{"compound": "Sr-Ca-Mg compound Sr₃CaMg", "space_group": "C2/m", "method": "DFT-r2SCAN", "distance between the nearest strontium and magnesium atoms [Å]": 3.62, "distance between the nearest strontium and calcium atoms [Å]": 3.99}
{"compound": "NaLuPo2", "space_group": "R-3m", "method": "r2SCAN+rVV10", "formation enthalpy [eV atom⁻¹]": -1.19}
{"compound": "W-Ni-Zn compound WNi₂Zn", "space_group": "P4/mmm", "method": "DFT-r2SCAN", "formation enthalpy [eV atom⁻¹]": -0.09}
{"compound": "CsLuGeS₃", "space_group": "P2₁/m", "method": "DFT-HSE06", "computed direct band gap [eV]": 1.86, "computed band-gap energy (incl. SOC) [eV]": 1.75}
{"compound": "K₂TeClF₅", "space_group": "P2₁/c", "method": "DFT-r2SCAN", "average Bader charge of K [e]": 0.89, "average Bader charge of Te [e]": 2.74, "average Bader charge of Cl [e]": -0.82, "average Bader charge of F [e]": -0.74}
{"compound": "praseodymium scandium silicide PrScSi", "space_group": "I4/mmm", "method": "DFT-r2SCAN", "unscreened Drude ħω_p [eV]": 2.22, "smallest eigenvalue of the unscreened plasma frequency tensor [eV]": 1.58, "energy of the lowest-lying plasmon [eV]": 13.70, "solar absorptance αs (opaque) [%]": 52, "VLT (10 nm film) [%]": 29, "hyperbolic bandwidth [eV]": 0.00}
{"compound": "Y-Rh-Cu compound Y₄RhCu₃", "space_group": "Pmm2", "method": "DFT-r2SCAN", "Re εr at 633 nm wavelength": -6.6, "imaginary part of the dielectric function at 633 nm": 14}
{"compound": "copper osmium chloride CuOsCl₆", "space_group": "C2/m", "method": "r2SCAN+U+rVV10", "formation enthalpy [eV atom⁻¹]": -0.64}
{"compound": "yttrium scandium sulfide Y₄ScS₅", "space_group": "I4/mmm", "method": "DFT-r2SCAN", "formation enthalpy [eV atom⁻¹]": -2.21}
{"compound": "BaNi3", "space_group": "P63/mmc", "method": "DFT-r2SCAN", "compression modulus [GPa]": 81}
{"compound": "Mn-Ag-Au compound MnAg₃Au₆", "space_group": "P1̄", "method": "DFT-r2SCAN", "n(Mn 3d) per atom summed over filled states": 5.4, "EF-referenced center of mass of the occupied Mn 3d partial DOS [eV]": -3.61, "n(Ag 4d) per atom summed over filled states": 9.9, "EF-referenced center of mass of the occupied Ag 4d partial DOS [eV]": -4.64, "n(Au 5d) per atom summed over filled states": 9.8, "EF-referenced center of mass of the occupied Au 5d partial DOS [eV]": -4.45}
{"compound": "Na₂SbB₃O₈", "space_group": "P2₁/c", "method": "r2SCAN+SOC", "spin splitting of the valence band [meV]": 0.00, "VB spin-splitting coefficient α [eV Å]": 0.00, "spin-orbit-induced spin splitting in the conduction band [meV]": 0.00, "coefficient α of the linear-in-k spin splitting in the conduction band [eV Å]": 0.00}
{"compound": "La-Co-Ga compound La₂CoGa₆", "space_group": "Fm3̄m", "method": "DFT-r2SCAN", "Drude plasma frequency [eV]": 2.78, "root-mean-square Fermi velocity [×10⁵ m/s]": 4.20, "ρλ [×10⁻¹⁶ Ω m²]": 29.1}
{"compound": "scandium hafnium nitride ScHfN₂", "space_group": "P6₃/mmc", "method": "DFT-r2SCAN", "wavelength of the dip in reflectivity [nm]": 420, "dip reflectance [%]": 16}
{"compound": "Tl2UOF5", "space_group": "I4mm", "method": "DFT-HSE06", "computed E_gap [eV]": 3.88}
{"compound": "Sr6Zn5Ga", "space_group": "Cmmm", "method": "DFT-r2SCAN", "remark": "metallic, and in good metals electrons carry most of the heat", "ratio of bulk modulus to shear modulus": 1.43, "longitudinal wave velocity [km/s]": 3.58, "transverse speed of sound [km/s]": 2.15, "Debye sound velocity vD [km/s]": 2.38, "Debye temperature [K]": 230, "κL,min [W m⁻¹ K⁻¹]": 0.46}